Formula & Symmetry & Case & Functional & Remark & Substitutional energy [eV] \\
\hline
CaYRhPd & F$\bar{4}$3m, #216 & Au atom occupying a Pd lattice site, substituted fraction x = 1/8 & optB88-vdW & doubtful: it includes the strain energy of another functional's geometry & -0.2 \\
PtPd$_2$Al & I4/mcm, #140 & Ga atom occupying a Pt lattice site, substituted fraction x = 1/8 & PBEsol & - & -0.7 \\
WAl$_5$ & P6$_3$22, #182 & Sb atom occupying an Al lattice site (site 1 of 3), substituted fraction x = 1/30 & PBEsol & - & 1.7 \\
Ti$_3$Cu$_4$Al & Pmm2, #25 & Zn atom occupying an Al lattice site, substituted fraction x = 1/4 & optB88-vdW & doubtful: it includes the strain energy of another functional's geometry & 0.6 \\
YSc$_4$AlN$_6$ & Pm, #6 & Sn atom occupying a Sc lattice site (site 4 of 4), substituted fraction x = 1/16 & MACE-MPA-0 (machine-learned potential) & - & 4.6 \\
AgCuAl$_2$ & P3m1, #156 & In atom occupying an Al lattice site (next to 3 Ag and 9 Al), substituted fraction x = 1/18 & HSE06 & - & 0.6 \\
molybdic anhydride-II & P2$_1$/m, #11 & Y atom occupying a Mo lattice site, substituted fraction x = 1/8 & r2SCAN+rVV10 & doubtful & 1.8 \\
Sc$_2$MnS$_4$ & C2/m, #12 & Fe atom occupying a Mn lattice site, substituted fraction x = 1/4 & PBEsol & - & 0.8 \\